| compound | space group | case | observed | theory | remark | result |
|---|---|---|---|---|---|---|
| bare TiN(100) | - | C atom (in C2H6N; bonded to 3 H and N; one of 2 alike) of the adsorbed product of the step W(NtBu)2(NMe2)2 → W(NtBu)2(NMe2)* + NMe2*, coverage 0.86 per nm² | - | r2SCAN ΔSCF on r2SCAN+rVV10 geometries | its lab check passed, but had no case like this; the product may have lower forms; the hole is probably overscreened in this small cell | core-level C 1s binding energy (from the Fermi level, calibrated to one measured line) 285.89 eV |
| Ge/Ti co-substituted Pca2₁ Hf0.5Zr0.5O2 (Ge on 6.25% of cation sites, Ti on 6.25% of cation sites) | - | zero stress, single Hf14Zr14Ge2Ti2O64 SQS, homogeneous polarization switching via Pbcm, O ions crossing the cation planes | - | r2SCAN+rVV10 | - | mean travel of the anions relative to the cations 0.820 Å; effective charge of an anion over its travel -2.04 e |
| zinc-blende InP | F-43m | Mg on In's site next to Si on In's site, charge 0, Cs symmetry, local vibrational mode: the highest of 12 found about its light atoms, mainly a stretch of P-Si | - | r²SCAN | further local modes may be missing | isotope shift of the harmonic wavenumber (³⁰Si in place of ²⁸Si at the defect's Si) -8.6 cm-1 |
| beta-CSi | - | carbon on the silicon site paired with a substitutional nitrogen impurity at the carbon site, 3C polytype, charge 0, C3v symmetry, atom: the defect's N, with 3 Si as neighbours | - | r²SCAN | - | on-site force constant (stiffest axis, with all other atoms held) 28.3 eV/Å²; on-site force constant (middle axis, with all other atoms held) 28.3 eV/Å²; on-site force constant (softest axis, with all other atoms held) 11.9 eV/Å² |
| an O vacancy near the interface of orthorhombic HfO2(100) on amorphous SiO2 | - | 0.3 Å into the orthorhombic HfO2 from interface 1 | - | TASK | one site in one model; the same calculation in HSE06 missed its lab check | transition level above valence band of orthorhombic HfO2 (0/-1) 4.66 eV; transition level above valence band of orthorhombic HfO2 (-1/-2) 4.61 eV |
| Ru | No. 194 | atomic S adsorbate on the (0001)-oriented surface, bulk-terminated stepped (01-19) surface with alternating A- and B-type steps (B: close-packed, triangular microfacet), average terrace width 10.5 Å, S at the step in an fcc hollow, coordinated to 1 terrace and 2 step-edge Ru atoms, one S per 8.1 Å of step length | - | GGA-PBEsol | - | height above the unrelaxed step edge 1.67 Å; offset from the unrelaxed step edge towards the lower terrace -0.77 Å; shortest S-Ru distance 2.31 Å |
| In2O3(111) (bixbyite, hydroxylated, bridging OH: 3.4 nm⁻²) | - | Mo atom (in F5Mo; bonded to 5 F, and to O of the surface) of reacted MoF6 (split into F5MoO (with O from the slab, on In) and F (on In)), adsorption density 0.56 nm⁻² | - | r2SCAN ΔSCF on r2SCAN+rVV10 geometries | its lab check passed, but had no case like this; its calibration, in a metal, may not carry over; other products may be lower; less sure, as electrons probably drifted into a level that the hole pulls down; functionals disagree widely; less sure for a transition metal in a compound | core-level Mo 3d5/2 binding energy (from the vacuum level of the adsorbate-free surface, calibrated to one measured line) 237.86 eV |
| wurtzite OZn | No. 186 | substitutional silver impurity at the zinc site paired with a substitutional sodium impurity at the zinc site, minimum-energy configuration at every charge state | - | DD-r2SCAN | the pair may not be bound; not checked against measurements | transition level above valence band (-1/-2) 2.26 eV; pressure coefficient of the transition level's height above the valence band (-1/-2) 6 meV/GPa; pressure coefficient of the transition level's depth below the conduction band (-1/-2) 10 meV/GPa |
| aqueous cleavage of the Si-O bond of Si((CH2)3NH2)(OH)2-OSiH3 (a cluster model of a low-k film or a silane's monolayer) by water (helped by H3PO4) | - | plus 3 explicit H2O, etchant conc. 1 M, proceeding associatively | - | ωB97M-V/C-PCM//B3LYP-D4 | this method missed its lab check | Gibbs energy of the reactant complex relative to the separated reactants (25 °C) -26.7 kJ/mol; Gibbs energy of the intermediate relative to the separated reactants (adduct, 25 °C) 37.6 kJ/mol; Gibbs energy of the second transition state relative to the separated reactants (Si-O breaks and H transfer, 25 °C) 41.9 kJ/mol; Gibbs energy of the product complex relative to the separated reactants (25 °C) -10.2 kJ/mol |
| hydrogen interstitial defect in a-Ga-Sn-O, Ga/Sn = 1/1 | - | mean over sites, E_F = E_c, versus ½H2 | - | HSE06 (relaxed in HSE06) | a learned potential made the glass; not checked against measurements | formation energy (charge +1) -0.81 eV; formation energy (charge -1, counting only the hydride at -1) 1.15 eV |
| hydroxylated α-cristobalite SiO2(101) (single silanols, 4.9 OH/nm²) | - | band of the torsion of OH bonded to Si (one mode per cell) at the reacting site before the step O-Hf(OMe)3* + H2S → O-Hf(OMe)2(SH)* + MeOH (earlier: Hf(OMe)4 monomer binds at O-H and loses OMe as MeOH), cell area 1.6 nm² | - | GGA-PBEsol | not checked against measurements | infrared intensity (per cell, field normal to the surface) 0.2 km/mol |
| reaction Co(tmeda)Cl2* → CoCl2* + tmeda* on Si-terminated CoSi2(111) precovered with 8.1 Cl per nm² | - | 1.49 nm² cell, tmeda: tetramethylethylenediamine | - | rev-vdW-DF2 | this method missed its lab check on clean surfaces' barriers; the surface itself rearranges; the clean surface was searched harder than the layer; only an estimate, as no saddle converged; it binds differently on the clean surface | energy of the transition state less that on the clean surface, both relative to the gas 3.00 eV |
| 2H-MoSe2 (space group P63/mmc) doped with 2.0×10²¹ cm⁻³ tellurium occupying 6.25% of the selenium sites | - | non-SOC calculation, bulk layered phase, ordered array of charge-neutral dopants, undoped lattice constants from r2SCAN+rVV10 | - | TASK on r2SCAN+rVV10 geometries | the same calculation in HSE06 missed its lab check | calculated change in the band gap on doping (between the host-like band edges) -0.060 eV |
| third transition state in the aqueous cleavage of the Si-Ge bond of Si(GeH3)(OH)F-GeH3 (a cluster model of SiGe) by water | - | 3 further explicit waters, in pure water, associative path; at this point: 2 H transfers | - | ωB97M-V/SMD//B3LYP-D4 | - | intrinsic atomic orbital charge on the central Si 1.61 e; intrinsic atomic orbital charge on the leaving Ge -0.15 e |
| amorphous In-Zn oxide (In:Zn = 1:1) | - | O atom (bonded to 3 In and 1 Zn; 3.05 Å from the defect) at an O vacancy holding one H (charge +1; as H on metal; the missing O was bonded to 2 In and 2 Zn; nearest metals Zn at 1.9 Å, In at 2.1 Å, Zn at 2.6 Å, In at 3.0 Å and In at 3.6 Å) | - | HSE06 on r2SCAN geometries | such values missed their lab check; a learned potential made the glass; the sign means little, as η is near 1 | quadrupole coupling C_Q of ¹⁷O 3.89 MHz |
| (2×1) phase of H-covered Ge(001) | - | reaction Si2H6(g) + H* → Si2H5* + H2(g) (exchange with a surface group; the molecule's Si atom gives one of its own H atoms to the leaving group, and takes the surface's) at a surface Ge atom, 2.56 nm² surface cell | - | RPBE//r2SCAN+rVV10 | not checked against measurements | adsorption energy before reaction (negative if bound) 0.36 eV; reaction energy (from the separated reactants to the separated products) 0.02 eV; reaction energy (from the separated reactants to the adsorbed products, before desorption) 0.09 eV; desorption energy of the gaseous product -0.07 eV |
| gas-phase reaction of Pt(PF3)3 with HI giving the oxidative-addition product PtHI(PF3)3 | - | - | - | ωB97M-V//ωB97X-D3(BJ) | this method missed its lab check on activation energies; a lower saddle may exist; part of the path wasn't followed, so the barrier may be higher | transition-state enthalpy at 298 K (relative to the separated reactants, singlet path) -14.5 kJ/mol |
| bare Cu(100) | - | reaction Ti(NMe2)4 → Ti(NMe2)3* + NMe2* (dissociative adsorption), 1.01 nm² cell | - | transition-state theory on rev-vdW-DF2//r2SCAN+rVV10 | r2SCAN+rVV10 missed its lab check on barriers; crowded by its periodic images | log10 of the rate constant of crossing the barrier in s⁻¹ (from the adsorbed state, 100 °C) 5.8; log10 of the rate constant of crossing the barrier in s⁻¹ (from the adsorbed state, 200 °C) 7.2; log10 of the rate constant of crossing the barrier in s⁻¹ (from the adsorbed state, 300 °C) 8.2; log10 of the rate constant of crossing the barrier in s⁻¹ (from the adsorbed state, 400 °C) 8.9 |
| surface reaction SiH3N(CH3)2(a) → N(CH3)2(a) + SiH3(a) on Si-terminated Mo3Si(110) with Cl preadsorbed at 8.9 atoms nm⁻² | - | surface cell area 1.35 nm² | - | rev-vdW-DF2 | the surface itself rearranges; the layer rearranges into a higher form than its reference, and a lower one may exist | N-Si distance in the transition state (breaking bond) 2.30 Å; magnitude of the transition state's imaginary frequency (rigid slab) 181 cm-1; net Bader charge on the adsorbate in the transition state -0.40 e; zero-point correction to the forward barrier 0.06 eV |
| zincblende SZn | No. 216 | substitutional scandium impurity at the zinc site | SZn (phase not stated): defect level below the conduction band 0.35 eV (for Sc, donor, Zn site) | DD-RSH-CAM | less sure for a partly filled d or f shell; this method missed its lab check | transition level above valence band (+1/0) 3.59 eV; transition level below conduction band (+1/0) 0.51 eV |
| magnesium fluoride (MgF2) | No. 136 | rutile structure, shear on the (110) plane in the [001] direction, remaining stresses relaxed to zero | - | r²SCAN | - | true shear stress (at 21% shear strain) 10.4 GPa; true shear stress (at 24.5% shear strain) 11.0 GPa; true shear stress (at 28% shear strain) 10.6 GPa |
| intermetallic CoFe | No. 221 | tensile axis ∥ [111], all other σ_ij = 0 | - | r²SCAN | - | true tensile stress (at 15% tensile strain) 28.2 GPa; true tensile stress (at 17.5% tensile strain) 29.7 GPa |
| H-abstraction step Mo((CH3)3CN)2(N(CH3)2)2* → Mo((CH3)3CN)2(CH3NCH2)(N(CH3)2)* + H* on Mo(321) with a NH precoverage of 9.0 per nm² | - | surface cell area 1.67 nm² | - | harmonic transition-state theory on r2SCAN+rVV10//rev-vdW-DF2 | the same calculation in rev-vdW-DF2 missed its lab check on clean surfaces' barriers; the layer rearranges into a higher form than its reference, and a lower one may exist; the search may have missed a lower arrangement of the layer; any barrier to entering the layer is left out; may be too fast, as any rise to the separated fragments isn't counted | log10 of the reaction probability per collision from the gas (300 °C, if the layer doesn't block it) 0.0 |
| baddeleyite-type HfO2 | - | substitutional carbon impurity at the oxygen site paired with a substitutional calcium impurity at the hafnium site, charge -1, spin 1/2, on the O site with 3 Hf at a mean 2.08 Å, about C1 symmetry, nucleus: O with 1 C at 1.47 Å and 3 Hf at 2.19 to 2.23 Å, 1.47 Å from the atom with the most spin | - | HSE | - | isotropic ¹⁷O hyperfine coupling a -10.1 MHz; axial ¹⁷O hyperfine coupling b (A∥ = a + 2b) -11.3 MHz; quadrupole coupling eQVzz/h of ¹⁷O -7.04 MHz; field-gradient asymmetry η 0.42; net spin on the atom (in its Voronoi cell) 0.069 electrons; net s spin on the atom (in its PAW sphere) 0.001 electrons |
| hexagonal La2O3 | No. 164 | substitutional carbon impurity at the oxygen site, spin magnetic moments of 0 and 1 μB in charge states +6 and +5, respectively, metastable in charge state +6 | - | DD-r2SCAN | one charge is never the lowest (negative U); an unsure charge correction; such values missed their lab check | relaxation energy (charge +6, from the geometry of charge +5) 2.32 eV; Huang Rhys factor (charge +6, from the geometry of charge +5) 54; effective phonon energy (charge +6, along the +6/+5 configuration coordinate) 41 meV; relaxation energy (charge +5, from the geometry of charge +6) 1.66 eV; Huang Rhys factor (charge +5, from the geometry of charge +6) 37; effective phonon energy (charge +5, along the +6/+5 configuration coordinate) 43 meV |
| c-BN | - | substitutional oxygen impurity at the nitrogen site paired with interstitial hydrogen, charge +1, spin 1/2, about C3v symmetry, nucleus: N with 4 B at 1.54 to 1.57 Å, 4.54 Å from the atom with the most spin, mean of 3 alike | - | PBEsol on HSE06 geometries | this charge is never the stable one | isotropic ¹⁴N hyperfine coupling a 4.06 MHz; axial ¹⁴N hyperfine coupling b (A∥ = a + 2b) 0.54 MHz; quadrupole coupling eQVzz/h of ¹⁴N -0.17 MHz; net spin on the atom (in its Voronoi cell) 0.009 electrons |
| Ga2O3 in the amorphous state | - | Ga atom (bonded to 4 O; 2.65 Å from the defect) at an O vacancy with one H 3.0 Å away (charge -1; as H on metal; the missing O was bonded to 3 Ga; the metals nearest to the vacant site are Ga at 1.0 Å, Ga at 1.8 Å, Ga at 2.5 Å, Ga at 3.0 Å and Ga at 3.2 Å) | - | r²SCAN | such values missed their lab check; a learned potential made the glass; metals trap two of the electrons; includes a lasting rearrangement of the glass | quadrupole coupling C_Q of ⁷¹Ga 37.4 MHz; field-gradient asymmetry η 0.62 |
| amorphous indium gallium oxide with an atomic In:Ga ratio of 1:5 | - | Ga atom (bonded to 4 O; 2.06 Å from the defect) at an O vacancy (charge +2; the missing O was bonded to 1 In and 2 Ga; nearest metals Ga at 2.1 Å, In at 2.3 Å, Ga at 3.1 Å, Ga at 3.5 Å and In at 3.6 Å) | - | HSE06 on r2SCAN geometries | such values missed their lab check; a learned potential made the glass; the sign means little, as η is near 1 | quadrupole coupling C_Q of ⁷¹Ga -24.9 MHz |
| Si(100)-(2×1), with one H on each dimer atom | - | etch step (*Si)SiBr3 + Br2(g) → *SiBr + SiBr4(g) (Br2 breaking the last Si-Si back bond; once the site has reacted with 2 HBr), 1.18 nm² cell | - | r2SCAN+rVV10 | may include the relief of strain in an etched pit | zero-point correction to the reaction energy (from the separated reactants to the separated products) 0.02 eV |
| reaction TiF4* → TiF3* + F* on Al-terminated γ-TiAl(110) precovered with 6.6 C2H5 per nm² | - | surface cell area 1.37 nm² | - | rev-vdW-DF2 | this method missed its lab check on clean surfaces' barriers; the surface itself rearranges; the layer rearranges into a higher form than its reference, and a lower one may exist; may include a further rebuilding of the surface; any barrier to entering the layer is left out | energy of the transition state relative to the gas-phase reactant 0.06 eV |
| intermetallic Al3Hf | No. 139 | unsupported (112) film with a thickness of 0.47 nm, made, D022 structure, 2 atomic planes, 300 K, transport direction [11-1] | - | PBEsol + non-self-consistent spin-orbit coupling on rescaled r2SCAN geometries | not checked against measurements | ballistic conductance per width 2.12 G₀/nm; ballistic conductance per cross-sectional area 0.351 ×10¹⁵ S/m²; ratio to the bulk's ballistic conductance per area 0.732; ratio to the bulk's conductivity (at the same constant relaxation time) 0.643 |
| lutetium palladium germanide (LuPdGe) | No. 44 | r²SCAN geometry, a < c < b setting | - | r2SCAN with spin–orbit coupling + Boltzmann transport with a constant relaxation time | the same calculation in r2SCAN missed its lab check on Hall coefficients for a constant mean free path; so anisotropic that a polycrystal's value can lie far from the mean | ordinary weak-field Hall coefficient at 295 K (negative if electron-like) (field along a) 4.79 ×10⁻¹⁰ m³/C; ordinary weak-field Hall coefficient at 295 K (negative if electron-like) (field along b) 13.7 ×10⁻¹⁰ m³/C; ordinary weak-field Hall coefficient at 295 K (negative if electron-like) (field along c) 8.15 ×10⁻¹⁰ m³/C; ordinary weak-field Hall coefficient at 295 K (negative if electron-like) (averaged over directions) 8.87 ×10⁻¹⁰ m³/C |